When the LaScO3/KNbO3 interface, (001) orientation, at the in-plane lattice constant of NdScO3 is calculated with a dielectric-dependent hybrid+SOC (remark: this method failed a lab check: barrier for electrons), the electron barrier from the first layer into the second is -3.156 eV. When the In0.1875Ga0.8125As0.875Sb0.125/In0.25Ga0.75As interface, (001) orientation, at the in-plane lattice constant of AlP0.5625Sb0.4375 is calculated with HSE06+SOC, the electron barrier from the first layer into the second is -0.065 eV, the hole barrier from the first layer into the second is 0.140 eV, the computed first layer's gap is 0.788 eV and the computed second layer's gap is 0.863 eV. We ran a dielectric-dependent hybrid+SOC on the PbHf0.75Ge0.25O3/PbHfO3 interface, (001) orientation, at the in-plane lattice constant of PbHfO3 (remark: this method failed a lab check: barrier for electrons) and found that its electron barrier from the first layer into the second is 0.222 eV. We ran HSE06+SOC on the In0.5625Al0.4375As/In0.8125Ga0.1875As0.1875P0.8125 interface, (110) orientation, at the in-plane lattice constant of InP and found that its electron barrier from the first layer into the second is -0.247 eV, its hole barrier from the first layer into the second is 0.113 eV, its computed first layer's gap is 1.299 eV and its computed second layer's gap is 1.165 eV.